Calculated properties

[DFT (r2SCAN)] MgO, defect pair of a Ti dopant on a Mg site and a vacancy on the Mg sublattice (Ti_Mg–V_Mg), ground-state structure at each charge state q (remark: not checked against measurements): relaxation volume ΔV_rel of the 0 charge state = 0.8 Å³, lowest (most negative or least positive) strain derivative of the formation energy among defect orientations, (001) biaxial tension, q = 0 = -23 meV/%, biaxial strain coefficient of the defect formation energy ((001) plane, tensile positive), highest value over all orientations, charge state 0 = 9 meV/%, dE_f/dε for uniaxial stress ∥ [110] (ε > 0 in tension, q = 0, min. over orientations) = -11 meV/%, strain sensitivity of the defect formation energy under [110] uniaxial tensile stress, signed maximum over orientations (q = 0) = 12 meV/%
[HSE06-D3//r2SCAN+rVV10] BCl3 adsorbed on bare NiO(100), coverage 0.73 per nm², intact (remark: not checked against measurements; no Hubbard U): adsorption energy E_ads (negative = exothermic) = -2.46 eV
[LAK on r2SCAN geometries] amorphous In-Zn-O with In:Zn = 2:1, O atom (bonded to 1 In and 2 Zn; 3.65 Å from the defect) at an O vacancy with one H 3.8 Å away (charge -1; as H on metal; the missing O was bonded to 3 In and 1 Zn; the metals nearest to the vacant site are Zn at 1.8 Å, In at 1.8 Å, In at 2.2 Å, Zn at 2.9 Å and In at 3.2 Å) (remark: such values missed their lab check; a learned potential made the glass; it may ionize in a larger cell; metals trap two of the electrons, and in HSE06 such forms are almost never as stable as charge +1): ¹⁷O NMR quadrupolar coupling parameter C_Q = 3.56 MHz
[PBE0-D3(BJ)//ωB97X-D3(BJ)] reactant complex of the gas-phase oxidative addition Ru(Me-amd)2(CO) + Si2H6 → Ru(Me-amd)2(SiH3)2(CO), singlet; Me-amd: N,N'-dimethylacetamidinate (remark: not checked against measurements): enthalpy change from the free reactants at 298 K = -107.7 kJ/mol
[r2SCAN + T-matrix] rhombohedral GaInO4Zn (R3m, no. 160), V_Ga, ordered cell, defect charge -3 (remark: not checked against measurements; the defect's scattering is probably a little low; a charged defect's resonance can depend on the cell's size; the real, disordered material conducts heat much less well; a lower structure may have been missed; this charge state may not be the stable one): lowest resonant phonon-scattering frequency, sharp or broad, from the scattering phase shifts = 2.2 THz
[a mean-field microkinetic model on r2SCAN+rVV10//rev-vdW-DF2 (worse than guessing on published processes)] plasma-free ALD of copper onto Cu(111) with sequential [Cu(iPr-amd)]2 and then CH3CH(CH3)OH exposures, doses: 10 Pa for 2 s then 100 Pa for 10 s, with 5 s purges, iPr-amd: N,N'-diisopropylacetamidinate (remark: this model missed its lab check; the precursor already loosens a ligand as it lands; the model has no sink for the precursor's carbon, so any that stays limits growth; unlimited, CVD-like growth from an endless supply of gas, with solid C favoured): net Cu GPC at 300 °C = 110000 atoms/nm², net Cu GPC at 400 °C = 200000 atoms/nm²
[HISS] substitutional Ga on an Hf site near the amorphous HfO2/amorphous In3GaZn2O8 interface, z = 5.8 Å into a-HfO2 (z = 0 at interface 1), bonding neighbors: 6 O (remark: one site in one model; involves a charge at which the stack's own anions bond to each other; the same calculation in HSE06 missed its lab check): Et − Ev (+1/-1), a-In3GaZn2O8 = 1.36 eV
[DFT (r2SCAN)] diffusion of the pair of substitutional Ru and a vacancy on Ni sites along the Σ5 (310)[001] symmetric tilt grain boundary in CsCl-type NiAl (remark: not checked against measurements): E_seg relative to the same defect in bulk NiAl (negative = bound) = -0.39 eV